Computed values

We ran r2SCAN on HSE06 geometries on the complex formed by substitutional Zr on the Si site and interstitial F in alpha-quartz SiO2 (charge 0, spin 1/2, about C1 symmetry, nucleus: Si with 4 O at 1.60 to 1.67 Å, 1.67 Å from the atom with the most spin) (remark: the isotropic part lacks core polarization) and found that its isotropic part of the ²⁹Si hyperfine tensor is 21.2 MHz and its anisotropic ²⁹Si hyperfine constant b (A∥ = a + 2b) is -0.80 MHz. When an In atom (bonded to 5 O at 2.06 to 2.35 Å) in amorphous indium-zinc oxide (2:1 In:Zn) (melt-quench model no. 5, without defects) is calculated with r2SCAN with semicore states (remark: such values missed their lab check, which had only other elements; a learned potential made the glass), the indium-115 quadrupolar coupling C_Q is -226 MHz. We ran transition-state theory on PBEsol on a single Al adatom at a type-A step edge (square microfacet) of Rh(111) (remark: the same calculation in r2SCAN+rVV10 missed its lab check on barriers) and found that its hopping rate per path along the step edge, at its foot, at 25 °C is 450 s⁻¹, its hopping rate per path along the step edge, at its foot, at 100 °C is 50000 s⁻¹, its hopping rate per path along the step edge, at its foot, at 250 °C is 1.1e+07 s⁻¹ and its hopping rate per path along the step edge, at its foot, at 400 °C is 2.1e+08 s⁻¹. When an ordered monolayer of the carboxylic acid C9H18O2 (R-COOH → RCOO* + H*, R = octyl, H* on a surface anion) on clean (001) surface of monoclinic ZrO2 (packing density 3.73 molecules/nm², 1 per supercell) is calculated with r2SCAN+rVV10 on rev-vdW-DF2 geometries (remark: not checked against measurements; the surface may rebuild to a lower form; includes a rearrangement of the surface), the reaction energy per molecule relative to the uncoated surface and gas-phase molecules (negative = favorable) is -3.09 eV. When one N2 molecule in a-TiO2 (at one cell's bottleneck, in a ring of 7 Ti and 7 O atoms, centred 1.51 Å from the nearest atom of the undisturbed glass, closest contact N to Ti 2.21 Å, at the transition state) is calculated with r2SCAN+rVV10 (remark: a learned potential made the glass; bonds of the glass change; a lower path may be missing), the total Bader charge of the molecule is -0.15 e, the bond distance within the molecule is 1.116 angstrom, the greatest distance moved by any atom of the glass is 1.01 angstrom and the glass strain energy is 2.42 eV. We ran r2SCAN ΔSCF on r2SCAN+rVV10 geometries on an F atom (bonded to Si of the surface; one of 2 alike) of reacted XeF2 (split into Xe (on Si) and 2 × F (on Si)) on clean β-Si3N4(0001) surface (at a coverage of 0.67/nm²) (remark: its lab check passed, but had no case like this; the surface is metastable, as it has a lower form; other products may be lower) and found that its F 1s core-level binding energy (CLBE, from the surface's pre-adsorption vacuum level, aligned to one measured peak) is 691.29 eV. We ran DD-r2SCAN on the complex formed by a substitutional Sb impurity and a substitutional Te impurity in diamond cubic Si (lowest formation energy configuration for each q) (remark: the pair may not be bound) and found that its (2+/+) defect level above the top of the valence band is 0.27 eV, its ∂(ε(+2/+1) − E_VBM)/∂P is -10 meV/GPa and its pressure coefficient of E_C − ε(+2/+1) is -7 meV/GPa. We ran r2SCAN meta-GGA on an O atom (bonded to 2 Ga and 1 Zn; to 1 Ga and 2 Zn without the defect; 2.37 Å from the defect) at an O vacancy (charge +2; the missing O was bonded to 1 Ga and 3 Zn; nearest metals Zn at 1.7 Å, Ga at 2.3 Å, Ga at 2.6 Å, Zn at 2.8 Å and Zn at 2.8 Å) in amorphous In-Ga-Zn oxide (In:Ga:Zn = 1:3:6) (remark: such values missed their lab check; a learned potential made the glass; includes a lasting rearrangement of the glass) and found that its ¹⁷O NMR quadrupolar coupling parameter C_Q is 4.98 MHz and its η (EFG) is 0.44. When SiMe4 adsorbed on bare monoclinic HfO2(001) (molecularly adsorbed at 0.95 per nm²) is calculated with ωB97M-V//r2SCAN+rVV10 (remark: not checked against measurements; the surface is metastable, as it has a lower form), the electronic adsorption energy ΔE_ads, exothermic negative is -0.71 eV. When substitutional Co on the Si site in beta-SiC (net magnetization 0 μB (q = +1), 1 μB (q = 0)) is calculated with HSE06 hybrid DFT (remark: a lower electronic state was found; such values missed their lab check), the energy released on relaxing charge state +1 from the equilibrium geometry of charge state 0 to its own is 0.42 eV, the Huang–Rhys factor on the q = +1 potential energy surface, starting from the q = 0 structure is 6.0, the ħω_eff, charge state q = +1, along the +1/0 configuration coordinate is 64 meV, the energy released on relaxing charge state 0 from the equilibrium geometry of charge state +1 to its own is 0.41 eV, the Huang–Rhys factor on the q = 0 potential energy surface, starting from the q = +1 structure is 6.0 and the ħω_eff, charge state q = 0, along the +1/0 configuration coordinate is 62 meV. We ran r2SCAN-D4/SMD//B3LYP-D4 on the aqueous cleavage of the Si-Sb bond of SiF3-SbH2 (a cluster model of antimony-doped silicon) by HF (3 additional explicit water molecules, 1 M etchant, associative mechanism) (remark: this method missed its lab check) and found that its ΔG‡(25 °C, largest rise from reactants or any earlier minimum) is 53.4 kJ mol⁻¹ and its log10 of the per-bond transition state theory rate in s⁻¹ at 25 °C in 1 M etchant is 3.4. When CO on OH/H-terminated GaN(10-10), one OH per top Ga and one H per top N (molecularly adsorbed at 1.01 per nm²) is calculated with r2SCAN+rVV10 (remark: at best metastable, as a reacted form is lower in r2SCAN+rVV10), the distortion energy of the surface on adsorption is 0.01 eV, the E_def(adsorbate) is 0.00 eV, the interaction term of the adsorption energy, with adsorbate and surface in their deformed geometries is -0.23 eV, the E_ads,nl (nonlocal dispersion part of the adsorption energy) is -0.11 eV, the adsorption-induced change in zero-point energy is 0.02 eV and the highest-frequency harmonic mode of the adsorbate is 2196 1/cm. We ran r2SCAN+rVV10 on calcium-doped wurtzite ZnO (25% of cation sites) ((0001) film, ε_xx = ε_yy = +2%, single SQS cell (Zn36Ca12O48)) and found that its average Born effective charge of Zn perpendicular to the c axis is 2.07 e, its mean Z*_33 of Zn (3 ∥ c) is 2.05 e, its average Born effective charge of Ca perpendicular to the c axis is 2.23 e, its mean Z*_33 of Ca (3 ∥ c) is 2.37 e, its average Born effective charge of O perpendicular to the c axis is -2.11 e and its mean Z*_33 of O (3 ∥ c) is -2.13 e. When Ni(PF3)4 adsorbed on Al/Ni-terminated NiAl(110) precovered with 2.4 CH3 per nm² (1.64 nm² cell) is calculated with r2SCAN+rVV10//rev-vdW-DF2 (remark: the same calculation in rev-vdW-DF2 missed its lab check on clean surfaces), the adsorbate binding energy (negative = attractive) is -0.64 eV and the change in adsorption energy relative to the clean surface (positive = weaker binding) is -0.13 eV. When substitutional Pt on the Nb site in B-Nb2O5 (C2/c) is calculated with DD-RSH-CAM (remark: spin-orbit coupling matters here, and is left out; less sure for a partly filled d or f shell; a lower state may be missing; a charge may not be stable), the (-/2-) defect level above the top of the valence band is 3.81 eV, the (-/2-) defect level below the bottom of the conduction band is 1.01 eV, the (2-/3-) defect level above the top of the valence band is 4.00 eV and the (2-/3-) defect level below the bottom of the conduction band is 0.82 eV. We ran PW6B95-D3(BJ)//ωB97X-D3(BJ) on the reactant complex of the gas-phase abstraction Ni(dmap)2 + CH3 → Ni(CH3N(CH3)CHCH(CH3)O)(dmap) + CH4 (doublet; dmap: 1-dimethylamino-2-propoxide) (remark: not checked against measurements) and found that its ΔH(298 K) relative to separated reactants is -12.0 kJ mol⁻¹. We ran r2SCAN meta-GGA on a free-standing (0001) nanofilm (thickness 1.25 nm) of hexagonal Pd2Si (P-62m) (7-atomic-layer slab, Pd/Si-terminated on both sides with an as-cut spacing of 1.75 Å to the next Pd/Si layer, transport along [11-20] at 300 K, projected onto atomic spheres) and found that its G_layer/G_total (ballistic, layer 7 from the top, Pd/Si) is 15.9 %. We ran LAK on r2SCAN geometries on a Ga atom (with a share of the trapped electrons; neighbours O at 1.93, 1.96 and 2.01 Å; nearest metal Zn at 2.57 Å; 1.7 Å from the defect) at an O vacancy holding one H (charge -1; as H on metal; the missing O was bonded to 1 Ga and 3 Zn; nearest metals Zn at 1.3 Å, Ga at 1.7 Å, Zn at 2.0 Å, Zn at 2.1 Å and Zn at 3.2 Å) in amorphous gallium-zinc oxide (1:2 Ga:Zn) (remark: such values missed their lab check; a learned potential made the glass; it may ionize in a larger cell; metals trap two of the electrons, and in HSE06 such forms are almost never as stable as charge +1) and found that its ⁷¹Ga C_Q is -29.4 MHz and its η (EFG) is 0.39. We ran rev-vdW-DF2 on Sc(Me-amd)Cp2 adsorbed on Al/Sc-terminated Al3Sc(111) precovered with 10.3 Sc per nm² (2.03 nm² cell, Me-amd: N,N'-dimethylacetamidinate) (remark: the program warned about an electronic state; an adsorbate's ring lies on the surface, and has nearly left its metal; an adsorbed state may be short-lived; it may split as it lands) and found that its nearest-neighbour distance from adsorbate Sc to surface Sc is 3.37 angstrom, its nearest-neighbour N_ads–Sc_surf distance is 2.09 angstrom, its nearest-neighbour C_ads–Sc_surf distance is 2.33 angstrom, its nearest-neighbour H_ads–Sc_surf distance is 2.06 angstrom, its longest Sc-N bond length in the adsorbate is 2.27 angstrom and its longest C-N bond length in the adsorbate is 1.48 angstrom. When an O atom (bonded to 2 Ga and 2 Zn; to 2 Ga and 1 Zn without the defect; 3.91 Å from the defect) at interstitial H (charge -1; as a hydroxyl; nearest metals Zn at 2.5 Å, Ga at 2.5 Å, Zn at 2.6 Å, Ga at 2.8 Å and Ga at 3.0 Å) in amorphous gallium-zinc oxide (5:1 Ga:Zn) is calculated with HSE06 on r2SCAN geometries (remark: such values missed their lab check; a learned potential made the glass; metals trap two of the electrons), the ¹⁷O NMR quadrupolar coupling parameter C_Q is -3.48 MHz. We ran DD-r2SCAN on substitutional Fe on the Y site in C-type Y2O3 (Y site surrounded by 6 O atoms averaging 2.28 Å away, m_tot(q = 0) = 5 μB, m_tot(q = -1) = 4 μB) (remark: such values missed their lab check) and found that its vertical emission energy for radiative electron capture at charge state 0 is 1.37 eV and its optical ionization energy (vertical) for electron detrapping from charge -1 is 4.02 eV. When a Co atom (bonded to 4 C and Co, and to Si of the surface) of intact adsorbed Co2(CO)8 on pristine CoSi2(111) terminated by a complete Si–Co–Si triple layer (at a coverage of 0.91/nm²) is calculated with r2SCAN on r2SCAN+rVV10 geometries (remark: at best metastable, as a reacted form is lower), the Bader charge on Co in the ground state is 0.43 e, the Co Bader charge (core-hole state, incl. hole charge) is 0.33 e and the gain in QTAIM electron population of the adsorbate due to the core hole (exaggerates the charge transfer) is 0.89. We ran r2SCAN+rVV10 on wurtzite GaN with Mg on 16.7% of the cation sites and Hf on 16.7% of the cation sites ((0001) film at -2% biaxial strain, one quasi-random Ga32Mg8Hf8N48 cell, uniform polarization reversal through the layered hexagonal structure) and found that its mean displacement of the anion sublattice relative to the cation sublattice is 1.317 angstrom and its path-averaged effective charge of an anion is -2.93 e. When La migration by the vacancy mechanism in RuTi (Pm-3m) (starting from La on Ru's site and a vacancy of Ru, whose lowest pair has La moved to Ti's site, rich limits set by the pure elements or spontaneous vacancies, ignoring other compounds) is calculated with PBEsol on r2SCAN geometries (remark: the same calculation in r2SCAN missed its lab check; a structure wasn't relaxed in its final electronic state; may not be converged with the cell's size; an upper bound; diffusion in real samples may be far faster), the diffusion activation energy at the equilibrium vacancy concentration under Ru-rich conditions is 6.02 eV and the diffusion activation energy at the equilibrium vacancy concentration under Ti-rich conditions is 4.51 eV.